Calculated properties

With r2SCAN + harmonic transition-state theory, we obtain for three-coordinated Si defect (2 × Si, 1 × O neighbors) near the interface of Si(001) with HfO₂ (0.4 Å into the Si from interface 1, the upper (001) face of Si against HfO2, total charge +1, reaction: Si-H → bare Si + H in a nearby bond) (remark: one path at one site in one model; only H's modes are counted; no tunnelling; the same calculation in HSE06 missed its lab check) a H/D KIE for the reverse step at 125 °C of 1.8 and a H/D KIE for the reverse step at 400 °C of 1.5. Calculations on a Si DB backed by three C atoms near the 4H-SiC(112̄0)/SiO₂ interface (0.8 Å into the 4H-SiC from interface 2, total charge -1, reaction: Si-H → H in one of that atom's back bonds) with r2SCAN + harmonic transition-state theory (remark: one path at one site in one model; only H's modes are counted; no tunnelling; the same calculation in HSE06 missed its lab check) yield a H/D KIE for the reverse step at 125 °C of 2.0 and a H/D KIE for the reverse step at 400 °C of 1.7.